Calculated properties

Compound, Space group, Case, Theory, Remark, ΔE relative to the P3m1 ordered structure (0% unlike pairs) [meV atom⁻¹]
W₃TaS₂Se₄Te₂, "P3m1, no. 156", ordered P3m1 structure with 4% unlike-atom pairs, LDA, doubtful: it includes the strain energy of another functional's geometry, -3.337
Rb₂SnPbAsBi, "P3m1, no. 156", ordered P3m1 structure with 50% unlike-atom pairs, Hartree-Fock, doubtful: it includes the strain energy of another functional's geometry, 2.163